Ag$_{2}$Au$_{8}$Bi (C2/m, no. 12) was studied in DFT-r2SCAN, where its optical reflectivity R at 450 nm equals 54 %, its optical reflectivity R at 550 nm equals 63 %, its optical reflectivity R at 633 nm equals 73 % and its optical reflectivity R at 650 nm equals 74 %. PbSbF$_{7}$ (P$\bar{1}$, no. 2) was studied in r2SCAN+rVV10, where its modulus of rigidity equals 20.0 GPa, its Young's modulus E equals 51.5 GPa, its Poisson ratio equals 0.28, its density ρ equals 6.31 g/cm3, its bulk modulus equals 38.7 GPa and its universal anisotropic index equals 0.70. Within r2SCAN+rVV10 shifted to the HSE06 gap, RuTe$_{8}$Cl$_{2}$ (C2/c, no. 15) is found to have a calculated E$_{onset}$ − E$_{g}$ of 0.49 eV, an optical absorption edge at 10 μm⁻¹ (direct transitions only) of 1.73 eV, a direct contribution to the absorption coefficient at 589 nm of 21 per μm and a η$_{max}$ of an ideal 0.5 μm thick solar cell (direct transitions only) of 17.2 %. Within DFT-r2SCAN, C15 TiCo$_{2}$ (Fd$\bar{3}$m, no. 227) is found to have a mean Bader charge on titanium atoms of 1.35 e and a mean Bader charge on cobalt atoms of -0.67 e.